Simulation summary

PET-OMat-S (machine-learned potential) predicts that Li2Be2PAs (P4mm) has a lowest optical phonon frequency at Γ (imaginary shown as negative) of 160.5 cm^-1, a lattice thermal conductivity at 300 K, averaged over x, y and z of 6.393 W/(m·K), a κ_lat ⊥ c at 300 K of 7.633 W/(m·K), a c-axis component of the lattice thermal conductivity tensor at 300 K of 3.913 W/(m·K) and an average κL at 300 K (isotopically pure) of 6.414 W/(m·K).

GGA-PBEsol gives PtCo2Al (I-4m2) a lowest optical phonon frequency at Γ (imaginary shown as negative) of 140.2 cm^-1.

PET-OMat-S (machine-learned potential) gives lithium magnesium zinc nitride (Li2MgZnN2) (R3m) a lowest optical phonon frequency at Γ (imaginary shown as negative) of 193.2 cm^-1, a lattice thermal conductivity at 300 K, averaged over x, y and z of 6.876 W/(m·K), a κ_lat ⊥ c at 300 K of 6.668 W/(m·K), a c-axis component of the lattice thermal conductivity tensor at 300 K of 7.291 W/(m·K) and an average κL at 300 K (isotopically pure) of 7.043 W/(m·K).

HSE gives WNi2 intermetallic (Immm) a lowest optical phonon frequency at Γ (imaginary shown as negative) of 142.2 cm^-1.

r²SCAN predicts that CuIn3As2S2 (P-4m2) has a lowest optical phonon frequency at Γ (imaginary shown as negative) of 45.40 cm^-1.

BEEF-vdW gives gamma-TiAl (P4/mmm) a lowest optical phonon frequency at Γ (imaginary shown as negative) of 265.0 cm^-1.

PET-MAD-S 1.6 (machine-learned potential) gives Mg2AsP7 (P1) (under biaxial strain of -2% in the (001) plane) a lowest optical phonon frequency at Γ (imaginary shown as negative) of 112.0 cm^-1.

GGA-PBEsol predicts that Ba4OSe3 (R-3m) has a lowest optical phonon frequency at Γ (imaginary shown as negative) of -36.96 cm^-1, a mean clamped-ion dielectric constant of 5.496, a directionally averaged long-wavelength refractive index of 2.344 and a ne − no of 0.016.

HSE predicts that magnesium cadmium zinc selenide (Mg2CdZn2Se5) (R3m) has a lowest optical phonon frequency at Γ (imaginary shown as negative) of 28.24 cm^-1.

rVV10 gives indium gallium sulfide (InGaS3) (Cmc21) (ε_[100] = -2%, uniaxial) a lowest optical phonon frequency at Γ (imaginary shown as negative) of 38.98 cm^-1.

GGA-PBEsol predicts that Mg3Au4Sn intermetallic (Im-3m) has a lowest optical phonon frequency at Γ (imaginary shown as negative) of 13.73 cm^-1.

Experimentally, unstrained CaO (Fm-3m) has an electronic permittivity of 3.28 (square of refractive index, labelled sodium D line). Experimentally, unstrained CaO (lime, rock-salt, Fm-3m) has a refractive index of 1.833 (at 656 nm). N12 predicts that B1 CaO (under biaxial strain of +1.6% in the (111) plane) has a lowest optical phonon frequency at Γ (imaginary shown as negative) of 247.2 cm^-1, a mean clamped-ion dielectric constant of 3.685, a directionally averaged long-wavelength refractive index of 1.919 and a ne − no of -0.012.

GGA-PBEsol predicts that BaAg2SiS2Te2 (C2) has a lowest optical phonon frequency at Γ (imaginary shown as negative) of -35.94 cm^-1.

GAM gives MgSc2GeO6 (P-3m1) (under biaxial strain of +1.6% in the (0001) plane) a lowest optical phonon frequency at Γ (imaginary shown as negative) of 43.19 cm^-1.

GGA-PBEsol predicts that GaAlNAs (Cc) has a lowest optical phonon frequency at Γ (imaginary shown as negative) of 112.4 cm^-1.

HSE predicts that Ga3BP3Sb (Amm2) has a lowest optical phonon frequency at Γ (imaginary shown as negative) of 38.59 cm^-1.

r²SCAN predicts that CuIn2AsSe2 (I-4m2) has a lowest optical phonon frequency at Γ (imaginary shown as negative) of 45.67 cm^-1.

r2SCAN+D3(BJ) predicts that Ga2TeS (P63mc) (under biaxial strain of +2.4% in the (0001) plane) has a lowest optical phonon frequency at Γ (imaginary shown as negative) of 18.17 cm^-1.

GFN1-xTB (tight binding) predicts that zinc-blende GaAs (F-43m) (ε_[111] = +2.4%, uniaxial) has a lowest optical phonon frequency at Γ (imaginary shown as negative) of 199.4 cm^-1.

r²SCAN gives LaRhPb3 intermetallic (I4mm) a lowest optical phonon frequency at Γ (imaginary shown as negative) of 51.57 cm^-1.

HSE predicts that ScAg2Al3 intermetallic (P6/mmm) has a lowest optical phonon frequency at Γ (imaginary shown as negative) of -25.96 cm^-1.

SevenNet-l3i5 (machine-learned potential) gives stannite Ag2CdSnSe4 a lowest optical phonon frequency at Γ (imaginary shown as negative) of 31.64 cm^-1.

rVV10 predicts that GeSc2STe3 (R3m) (under biaxial strain of +0.5% in the (0001) plane) has a lowest optical phonon frequency at Γ (imaginary shown as negative) of 33.06 cm^-1.

GGA-PBEsol predicts that AuBiOTe (P4/nmm) has a lowest optical phonon frequency at Γ (imaginary shown as negative) of -31.37 cm^-1.